{"compound": "PbHfS3", "space_group": "R3c", "system": "-1.6% biaxial strain in the (0001) plane", "method": "hybrid DFT (HSE06)", "lattice constant a [Å]": 6.808, "lattice constant c [Å]": 17.52, "density [g/cm³]": 6.825, "mean distance to the nearest neighbour [Å]": 2.565, "shortest distance from Pb to its first shell of neighbours [Å]": 2.928, "longest distance from Pb to its first shell of neighbours [Å]": 2.942, "expt.": "unstrained PbHfS3 (orthorhombic, Pnma): density = 6.84 g/cm³ (X-ray density)"}